{"compound": "Sb4S3SeTe2", "system": "neutral Te antisite on the Sb site (site 1 of 4) in a sheet, 20-site supercell, all Δμ = 0 relative to the elemental phases", "method": "MACE-MPA-0 (machine-learned potential)", "formation energy [eV]": 0.8}
{"compound": "(110)-oriented 3C-silicon carbide surface", "space_group": "F-43m", "system": "H-terminated 12.4 Å slab", "method": "PBEsol+D3", "remark": "doubtful: it includes the strain energy of another functional's geometry", "surface energy γ relative to the bulk crystal and gas-phase H2 [J m-2]": 0.036}
{"compound": "SrPb", "space_group": "Cmcm", "system": "(010) surface, 12.4 Å film", "method": "r²SCAN", "near-Fermi-level density of states (DOS, window half-width ≈ 0.2 eV) [states/eV per atom]": 0.367}
{"compound": "D022 TiAl3", "space_group": "I4/mmm", "method": "DFT-LDA", "near-Fermi-level density of states (DOS, window half-width ≈ 0.2 eV) [states/eV per atom]": 0.425, "⟨vF⟩ [10⁵ m/s]": 4.638}
{"compound": "(100)-oriented LaCuSb2 surface", "space_group": "P4/nmm", "system": "8.8 Å slab", "method": "GGA-PBE", "γ_surf [J m-2]": 0.8}
{"compound": "Pd2In3", "space_group": "P-3m1", "method": "GGA-PBE", "a [Å]": 4.610, "unit cell dimension c [Å]": 5.621, "measured": "a = 4.52, c = 5.49 Å (D5_13)"}
{"compound": "TiTaAl2", "space_group": "C2/m", "system": "Pb substitutional on Al (next to 4 Al, 5 Ta and 3 Ti), 1 out of 18", "method": "r²SCAN", "near-Fermi-level density of states (DOS, window half-width ≈ 0.4 eV) [states/eV per atom]": 0.538}
{"compound": "zinc-blende AlP", "space_group": "F-43m", "system": "Zn substituting for Al, 1 in 16", "method": "GGA-PBE", "remark": "doubtful", "energy of substitution [eV]": 1.6}
{"compound": "(110)-oriented ZB gallium arsenide surface", "system": "8.0 Å slab", "method": "GGA-PBEsol", "E_vac − E_VBM [eV]": 5.0, "measured": "ionisation energy = 5.49 eV ((110) face, photothreshold)"}
{"compound": "scheelite-type KO4I", "system": "neutral vacant K site, supercell size: 24 atoms", "method": "GGA-PBE", "mean radial displacement of the defect's first coordination shell (positive outward) [Å]": 0.054, "largest atomic shift in the host crystal [Å]": 0.155}
{"compound": "rock-salt gallium phosphide", "method": "RPBE", "remark": "doubtful", "near-Fermi-level density of states (DOS, window half-width ≈ 0.4 eV) [states/eV per atom]": 0.482}
{"compound": "Au5CuSn6", "space_group": "P-3m1", "method": "MACE-MPA-0 (machine-learned potential)", "Hill-averaged shear modulus GH [GPa]": 15.96, "VRH-averaged elastic modulus E [GPa]": 44.58, "c11 [GPa]": 89.79, "c12 [GPa]": 68.64, "c13 [GPa]": 54.29, "c33 [GPa]": 111.8}
{"compound": "hexagonal gallium nitride", "system": "neutral H interstitial, Ga-rich case, periodic cell with 36 atoms", "method": "SevenNet-0 (machine-learned potential)", "formation energy [eV]": 1.9}
{"compound": "Fe3Co2", "space_group": "R-3m", "method": "EAM (force field)", "average volume per atom [Å³/atom]": 11}
{"compound": "(100)-oriented ordered Ge0.5Si0.5O2 surface", "space_group": "P-421m", "system": "4.3 Å slab", "method": "DFT-LDA", "remark": "doubtful: it includes the strain energy of another functional's geometry", "γ_surf [J m-2]": 1.5}
{"compound": "HfZr3Nb2N6", "space_group": "P-6m2", "system": "Sn substituting for Zr (site 1 of 2), 8.33% Sn", "method": "GGA-PBEsol", "near-Fermi-level density of states (DOS, window half-width ≈ 0.4 eV) [states/eV per atom]": 0.334}
{"compound": "silver subfluoride (Ag2F)", "space_group": "P-3m1", "system": "(11-20) slab, 4.6 Å slab", "method": "GGA-PBE", "work function Φ [eV]": 4.4}
{"compound": "TaMo3S8", "space_group": "P-6m2", "system": "Cl substitutional on S (site 3 of 4), 1 out of 24", "method": "r²SCAN+D3(BJ)", "near-Fermi-level density of states (DOS, window half-width ≈ 0.4 eV) [states/eV per atom]": 0.308}
{"compound": "Cu3RhCo2Al6", "space_group": "Cmmm", "method": "DFT-LDA", "remark": "doubtful", "magnetization M [μB per atom]": 0.0}
{"compound": "MgCuAl2", "system": "(001)-oriented film, around 14 angstroms thick, outermost aluminum swapped out for titanium", "method": "GGA-PBE", "magnetization M [μB per atom]": 0.2}
{"compound": "HfTaC2", "space_group": "P4/mmm", "system": "(110) surface, 4.5 Å film", "method": "DFT-LDA", "work function Φ [eV]": 3.5}
{"compound": "InAlO3", "space_group": "R32", "method": "GGA-PBE", "bulk modulus B0 [GPa]": 187}
{"compound": "(010)-oriented Nb2Se3 surface", "space_group": "P21/m", "system": "5.2 Å slab", "method": "r²SCAN+D3(BJ)-ATM", "γ_surf [J m-2]": 0.9}
{"compound": "(001)-oriented MnP-type nickel monosilicide surface", "space_group": "Pnma", "system": "5.6 Å slab", "method": "GGA-PBE", "near-Fermi-level density of states (DOS, window half-width ≈ 0.2 eV) [states/eV per atom]": 0.625}